Formula & System & Theory & Remark & Result \\
\hline
amorphous In-Ga-O with In:Ga = 1:2 & O atom (bonded to 2 In and 1 Ga; 3.10 Å from the defect) at an O vacancy (charge +2; the missing O was bonded to 3 Ga; nearest metals Ga at 2.1 Å, Ga at 2.4 Å, Ga at 2.5 Å, In at 3.2 Å and Ga at 3.3 Å) & r2SCAN & such values missed their lab check; a learned potential made the glass & NQCC C_Q for ¹⁷O 5.66 MHz; η$_Q$ 0.05 \\
amorphous In-Ga-O with In:Ga = 1:1 & O atom (bonded to 3 In; 3.38 Å from the defect) at an O vacancy (charge 0; the missing O was bonded to 2 In and 1 Ga; nearest metals Ga at 1.6 Å, In at 2.0 Å, In at 2.3 Å, In at 3.6 Å and In at 3.7 Å) & HSE06 on r2SCAN geometries & such values missed their lab check; a learned potential made the glass & NQCC C_Q for ¹⁷O 6.06 MHz \\